First-principles data

| formula | space group | case | theory | result |
|---|---|---|---|---|
| Ir2Rh | P-3m1 | (0001) surface, 6.6 Å film | r2SCAN+SOC | DOS within ~0.2 eV of E_F 1.435 states/eV per atom |
| Hf2Rh6C | Fm-3m | (111) surface, 9.2 Å film | HSE06 | DOS within ~0.2 eV of E_F 0.669 states/eV per atom |
| (001) Ti3MoIr surface | Cmcm | 8.8 Å film | r2SCAN+SOC | work function 4.53 eV |
| Mn4CoPt3 | Pmmm | - | r²SCAN | DOS within ~0.4 eV of E_F 0.357 states/eV per atom; spin polarization near E_F 24.13 %; largest on-site spin moment 3.971 μ_B |